DFT results

According to GFN1-xTB (tight binding), B₄InN₅ in I4̄m2 (remark: without LO-TO splitting) has a highest optical phonon frequency at Γ of 1010 1/cm.
At the PBEsol level, NaRbBi2Se4 in C2 (on the lattice of NaRbBi2S4) (remark: without LO-TO splitting) shows a highest optical phonon frequency at Γ of 196 1/cm.
According to r²SCAN, O₆Pb₂SbY in C2/m (remark: without LO-TO splitting) has a highest optical phonon frequency at Γ of 737 1/cm.
According to HSE06+D3(BJ), ordered PtS₁.₅Te₀.₅ in P3m1 ((0001)-plane biaxial strain: +1.5%) (remark: without LO-TO splitting) has a highest optical phonon frequency at Γ of 342 1/cm.
At the r2SCAN+D3(BJ)-ATM level, HgO₂Sr in P6₃/mmc (remark: without LO-TO splitting) shows a highest optical phonon frequency at Γ of 728 1/cm.
At the PET-OMat-S (machine-learned potential) level, La₂NNiPt in P4/mmm (remark: without LO-TO splitting) shows a highest optical phonon frequency at Γ of 674 1/cm.
At the r2SCAN+rVV10 level, ordered GeS₁.₅Se₀.₅ in Pm (biaxially strained by +2% in the (100) plane, cell otherwise fixed) (remark: without LO-TO splitting) shows a highest optical phonon frequency at Γ of 366 1/cm.
At the MACE-MPA-0 (machine-learned potential) level, Ni₄PbSc in Cmmm (remark: without LO-TO splitting) shows a highest optical phonon frequency at Γ of 287 1/cm.
At the r2SCAN+D3(BJ) level, Cl₂SZn₂ in P3̄m1 (remark: without LO-TO splitting) shows a highest optical phonon frequency at Γ of 299 1/cm.
At the PBEsol level, ordered Sc₀.₅Al₀.₅N in P4̄m2 (under 4.5 GPa pressure) (remark: without LO-TO splitting) shows a highest optical phonon frequency at Γ of 673 1/cm.
At the PET-OMAD-S (machine-learned potential) level, SiSn in P63mc (+2% biaxial strain in the (0001) plane) (remark: without LO-TO splitting) shows a highest optical phonon frequency at Γ of 334 1/cm.
According to MACE-MPA-0 (machine-learned potential), AgInSb in P4/nmm (remark: without LO-TO splitting) has a highest optical phonon frequency at Γ of 119 1/cm.
According to MACE-MPA-0 (machine-learned potential), ordered Ga₀.₇₅Al₀.₂₅P₀.₂₅As₀.₇₅ in Pmm2 (remark: without LO-TO splitting) has a highest optical phonon frequency at Γ of 392 1/cm.
At the PBEsol level, HfIr₂Sc₃ in Fmm2 (constrained to the HfSc₃Co₂ lattice) (remark: without LO-TO splitting) shows a highest optical phonon frequency at Γ of 284 1/cm.
According to PBEsol, Pt₂Zr in Immm (constrained to the NbPt₂ lattice) (remark: without LO-TO splitting) has a highest optical phonon frequency at Γ of 215 1/cm.
According to MACE-MPA-0 (machine-learned potential), Ti2AlN in P63/mmc (+1% uniaxial strain along [1-100]) (remark: without LO-TO splitting) has a highest optical phonon frequency at Γ of 511 1/cm.
At the PET-OMat-S (machine-learned potential) level, Si₄Ti₃W in Pmm2 (remark: without LO-TO splitting) shows a highest optical phonon frequency at Γ of 421 1/cm.
According to LDA, ordered In₀.₅Ga₀.₅P₀.₂₅As₀.₇₅ in R3m (remark: without LO-TO splitting) has a highest optical phonon frequency at Γ of 328 1/cm.
According to PBEsol, ZrGe2O6 in Cm (remark: without LO-TO splitting) has a highest optical phonon frequency at Γ of 819 1/cm.
At the PBEsol level, AuInSTe in Cc (remark: without LO-TO splitting) shows a highest optical phonon frequency at Γ of 352 1/cm.
According to LDA, ordered Sn₀.₂₅Si₀.₇₅ in Cm (remark: without LO-TO splitting) has a highest optical phonon frequency at Γ of 494 1/cm.
At the AM05 level, BiGeIO₂ in I4mm (remark: without LO-TO splitting) shows a highest optical phonon frequency at Γ of 410 1/cm.
According to Stillinger-Weber (force field), Cd₂Hg₄STe₅ in P3m1 (remark: without LO-TO splitting) has a highest optical phonon frequency at Γ of 310 1/cm.
At the SG4 level, Au₄Si in I4̄2m (remark: without LO-TO splitting) shows a highest optical phonon frequency at Γ of 337 1/cm.